First-principles data

| compound | symmetry | method | nearest neighbours (Sc–H) [Å] | nearest neighbours (Sc–Te) [Å] |
|---|---|---|---|---|
| H1 Sc1 Te1 | No. 187 | r2SCAN | 2.19 | 2.97 |